Formula & Method & Remark & Energy of the substitutional Pt above the most stable state of Pt there [eV] & Energy of the pair of substitutional Pt and a vacancy on Ru sites above the most stable state of Pt there [eV] \\
\hline
platinum diffusion along the (10-12)[1-210] symmetric tilt grain boundary in hexagonal close-packed ruthenium & DFT-PBEsol & the same calculation in r2SCAN missed its lab check & 0.00 & 1.40 \\